Calculated properties

a slab model of the cubic HfO2 (100) surface (Fm-3m, free-standing, 6 cation layers) (adsorbate density 1 H2O/25 Å² on each face) was studied in LDA on r²SCAN+rVV10 geometries (remark: not checked against measurements), where its energy of the crystal that it was cut from relative to the bulk monoclinic (P21/c) phase equals 166.0 meV per cation.

a free-standing Hf0.5Zr0.5O2 slab (parent phase: polar orthorhombic Pca21, orientation: (101), cation layers: 8) (polar axis along c, alternating Hf and Zr planes, 3 HF adsorbed per 37 Å² surface cell on each side) was studied in r²SCAN+rVV10 (remark: not checked against measurements), where its energy of the crystal that it was cut from relative to the bulk monoclinic (P21/c) phase equals 38.7 meV per cation.

Within r²SCAN on r²SCAN+rVV10 geometries, a free-standing (100) film of 6 cation layers cut from non-polar orthorhombic (Pbcn) ZrO2 (indexed on a 5.0 × 5.6 × 5.2 Å cell, with 1 × (O replaced by NH) on each face per 29 Å² cell) (remark: not checked against measurements) is found to have an energy of the crystal that it was cut from relative to the bulk monoclinic (P21/c) phase of 125.9 meV per cation.